First-principles data

Task: estimate the HSE06 on r2SCAN geometries result for an In atom (neighbours O at 2.04, 2.07, 2.10, 2.19 and 2.45 Å; nearest metal Zn at 2.87 Å; 6.17 Å from the defect) at an O vacancy holding one H (charge 0; as H on metal; the missing O was bonded to 2 In and 1 Zn; nearest metals In at 2.0 Å, Zn at 2.1 Å, In at 2.6 Å, Ga at 3.2 Å and Ga at 3.3 Å) in amorphous InGaZnO4 (cooled at 270 K/ps) (remark: a learned potential made the glass; it may ionize in a larger cell; this form is never the stable one in HSE06).
Answer: net s spin on the atom (in its PAW sphere) 0.007 electrons, net p spin on the atom (in its PAW sphere) 0.002 electrons and net d spin on the atom (in its PAW sphere) 0.000 electrons